Simulation summary

## CsAuHgTe₂ (space group Cmme)
DFT-HSE06 results
remark: without LO-TO splitting
highest-frequency Γ mode without LO–TO splitting: 193 cm⁻¹

## ZrPtSi (space group Pnma)
DFT-PBEsol results
remark: without LO-TO splitting
highest-frequency Γ mode without LO–TO splitting: 388 cm⁻¹

## LiAg₃TiSe₂S₂ (space group Cmm2)
DFT-PBEsol results
hole conductivity effective mass (directional harmonic mean): 0.577 m₀
shear modulus (VRH average): 14.10 GPa
Hill Young's modulus E_H: 37.52 GPa
max. Γ phonon freq. (computed cell): 360.3 cm⁻¹
VRH Poisson's ratio: 0.330
v_L (polycrystal): 3.409 km s⁻¹

## K₂CaHfS₄ (space group P2/m)
sX-LDA results
calculated min. direct gap: 1.636 eV
hole conductivity effective mass (directional harmonic mean): 0.524 m₀